Simulation summary

[rev-vdW-DF2] (010) WNbGe₂Si₂ surface in Cm, film thickness 9.8 Å (remark: doubtful: it includes the strain energy of another functional's geometry): surface energy = 2.38 J/m²
[vdW-DF2] (10-10) wurtzite gallium mononitride surface in P6₃mc, film thickness 8.3 Å (remark: doubtful: it includes the strain energy of another functional's geometry): surface energy = 1.67 J/m²
[SevenNet-l3i5 (machine-learned potential)] (111) L12 Pt₃V surface, film thickness 9.0 Å: surface energy = 1.47 J/m²
[DFT (PBE)] silver aluminum ditelluride (AgAlTe₂) in P3m1, (11-20) face, film thickness 4.4 Å (remark: doubtful: it includes the strain energy of another functional's geometry): surface energy = 0.08 J/m²
[PET-OMAD-S (machine-learned potential)] (001) rock-salt lutetium monosulfide surface in Fm-3m, film thickness 13.3 Å: surface energy = 0.30 J/m²
[DFT (PBEsol)] (101) Ni₂KSe₂ surface in I4/mmm, film thickness 11.1 Å: surface energy = 0.45 J/m²
[revTPSS] (100) tetragonal AuCsBr₃ surface, film thickness 15.9 Å (remark: doubtful: it includes the strain energy of another functional's geometry): surface energy = 0.09 J/m²
[DFT (PBE)] (11-20) LaCsNF surface in R3m, film thickness 5.8 Å: surface energy = 0.44 J/m²
[DFT (PBEsol)] (11-20) In₂NAs surface in R3m, film thickness 7.7 Å: surface energy = 0.38 J/m²
[DFT (PBE)] metallic silver (Ag) in Fm-3m, (001) face, film thickness 14.2 Å (remark: doubtful: it includes the strain energy of another functional's geometry): surface energy = 0.74 J/m²; vs experiment: Ag (Fm-3m): mean surface energy 1.14 J/m² (crystal-vapour)
[LDA (VWN)] (001) B1 indium mononitride surface, film thickness 11.8 Å (remark: doubtful: it includes the strain energy of another functional's geometry): surface energy = 1.12 J/m²
[DFT (PBEsol)] (010) Fe₃Mn surface in Cmmm, film thickness 3.9 Å (remark: doubtful): surface energy = 2.79 J/m²
[DFT (PBE)] (101) CoMo₂ surface in I4/mcm, film thickness 7.4 Å (remark: doubtful: it includes the strain energy of another functional's geometry): surface energy = 3.02 J/m²
[r2SCAN meta-GGA] RuCuBC in Amm2, (010) surface, 5.3 Å film (remark: doubtful: it includes the strain energy of another functional's geometry): surface energy = 1.81 J/m²
[MACE-MPA-0 (machine-learned potential)] (100) NiPtSi₂ surface in Pmn2₁, film thickness 5.2 Å: surface energy = 1.59 J/m²
[PET-OMAD-S (machine-learned potential)] (10-10) Zr₂CAl MAX phase surface in P6₃/mmc, film thickness 11.4 Å: surface energy = 2.18 J/m²